* W5Se2 in I4/mmm: HSE06+D3(BJ) lowest optical phonon at the zone centre (negative if imaginary) 56.80 cm⁻¹